DFT results

LAK on r2SCAN geometries run on amorphous indium gallium zinc oxide with an atomic ratio of In:Ga:Zn = 1:2:1, O atom (bonded to 3 In; 2.90 Å from the defect) at an O vacancy holding two H (charge +2; as one H on metal and a hydroxyl; the missing O was bonded to 1 In, 2 Ga and 1 Zn; nearest metals Ga at 1.7 Å, Ga at 2.2 Å, In at 2.4 Å, Zn at 2.5 Å and Zn at 3.6 Å) (remark: such values missed their lab check; a learned potential made the glass) finished: oxygen-17 quadrupolar coupling C_Q = 5.09 MHz
transition-state theory on rev-vdW-DF2//r2SCAN+rVV10 run on amorphous Ta2O5 with 4.7 OH per nm², reaction O-H* + MoO2Cl2 → O-MoO2Cl* + HCl, 1.27 nm² cell, gas at 10 Pa (remark: this method missed its lab check on sticking probabilities; a higher saddle may lie on the way; a lower path may exist; a proton moves first, over the path's highest saddle; includes a surface proton's move; one patch of a glass that a learned potential made; other bonds change too; the slab has a lower form; with estimated vibrations) finished: Arrhenius activation energy of the reaction from the adsorbed state at 250 °C = 0.32 eV, decadic logarithm of the rate coefficient in s⁻¹ for reaction out of the adsorbed state at 250 °C = 9.7